Simulation summary

A (010) slab of LiMgInO₃ (space group Imm2) (8.6 Å slab) was studied in DFT-PBEsol, where its CBM depth below vacuum equals 3.20 eV.

The (010) surface of InGa3PSb3 (space group P1) (8.5 Å film) was studied in DFT-r2SCAN, where its CBM depth below vacuum equals 3.88 eV.

Within r2SCAN+D3(BJ), a (010) slab of Hg₃STe₂ (space group Cmc2₁) (7.7 Å slab) is found to have a CBM depth below vacuum of 4.30 eV.

A (110) slab of La₃AgO₆ (space group P2/m) (12.7 Å slab) was studied in DFT-r2SCAN, where its CBM depth below vacuum equals 4.31 eV.

Within DFT-HSE06, the (001) surface of FeNb2O6 (space group C2/m) (6.0 Å film) is found to have a CBM depth below vacuum of 2.03 eV.

Within DFT-r2SCAN, a 2D sheet of VPtSe₄ (remark: doubtful) is found to have a CBM depth below vacuum of 4.80 eV.

A (11-20) film of BaAlSnH (about 11 Å thick (on the ordered crystal's own axes), with I for the outermost H) was studied in WC, where its CBM depth below vacuum equals 3.70 eV.

The (110) surface of Al2NP (space group Pmc21) (12.0 Å film) was studied in HLE17, where its CBM depth below vacuum equals 4.25 eV.

Within HSE12+SOC, a (112̄0) slab of ordered GeS₀.₄Se₀.₄Te₀.₂ (space group R3m) (5.9 Å slab) is found to have a CBM depth below vacuum of 4.00 eV.

A (100) slab of Bi₂S₂Se (space group Immm) (12.2 Å slab) was studied in rev-vdW-DF2, where its CBM depth below vacuum equals 4.06 eV.

A (001) slab of layered perovskite strontium orthotitanate (12.5 Å slab) was studied in HSEsol, where its CBM depth below vacuum equals 1.62 eV.

Within DFT-r2SCAN, the (010) surface of FrCuAs (space group C2/m) (6.2 Å film) is found to have a CBM depth below vacuum of 2.93 eV.

Within MVS, the (11-20) surface of AlSiCN (space group P3m1) (10.8 Å film) is found to have a CBM depth below vacuum of 2.90 eV.

Within DFT-r2SCAN, the (110) surface of Rb2KCoH6 (space group Fm-3m) (11.7 Å film) is found to have a CBM depth below vacuum of 1.18 eV.

Within DFT-r2SCAN, a (010) slab of germanium disulfide (space group Fdd2) (9.4 Å slab) is found to have a CBM depth below vacuum of 4.57 eV.

A 2D sheet of Li₂HfBr₆ (space group P3̄1m) (1L) was studied in r2SCAN+D3(BJ), where its CBM depth below vacuum equals 3.82 eV.